Computed values

At the HSE level, a neutral aluminum vacancy (VAl) (site 1 of 3) in monoclinic Ga4Al3N5P2 in Cm (28-atom supercell) (remark: doubtful: the moment doesn't fit the electron count, so bands are partly filled on this k-mesh) shows a total spin moment per cell of 0.500 Bohr magnetons and a maximum site-projected spin moment of 0.087 Bohr magnetons.
According to r2SCAN+rVV10, the (001) surface of monoclinic BiGaO3 in P2_1/c (3.8 Å thick film) has an ionisation energy of 6.20 eV.